Calculated properties

We ran DFT (r2SCAN) on the (11-20) surface of gold tin arsenide (AuSnAs) [P3m1, #156] (t_film = 3.9 Å) and found that its E_vac − EF is 4.74 eV.
We ran BEEF-vdW on the (100) surface of strontium copper germanide (SrCu3Ge2) [C2/m, #12] (t_film = 14.2 Å) and found that its E_vac − EF is 3.79 eV.